bare (110) face of molybdenum, MoF6 adsorbed on a full inhibitor layer of (dimethylamino)trimethylsilane (bound by SiMe3(NMe2) → SiC5H14N* + ½ H2; 2.0 per nm²), surface cell area 1.54 nm² by transition-state theory on rev-vdW-DF2//r2SCAN+rVV10 (remark: not checked against measurements; with estimated vibrations) -> Arrhenius activation energy of molecular desorption (400 °C) 1.89 eV, log10 of the rate constant of molecular desorption in s⁻¹ (250 °C) -2.1, log10 of the rate constant of molecular desorption in s⁻¹ (400 °C) 2.0, log10 of the rate constant of molecular desorption in s⁻¹ (550 °C) 4.6
a-HfO2 with a surface OH coverage of 6.7 per nm², tetraisopropoxohafnium adsorbed on a full inhibitor layer of aniline (bound by aniline + OH* → C6H6N* + H2O; 4.2 per nm²), surface cell area 1.19 nm² by transition-state theory on optB88-vdW//r2SCAN+rVV10 (remark: not checked against measurements; crowded by its periodic images; one patch of a glass that a learned potential made; with estimated vibrations) -> Arrhenius activation energy of molecular desorption (250 °C) 1.27 eV, log10 of the rate constant of molecular desorption in s⁻¹ (150 °C) 4.7, log10 of the rate constant of molecular desorption in s⁻¹ (250 °C) 7.6, log10 of the rate constant of molecular desorption in s⁻¹ (350 °C) 9.6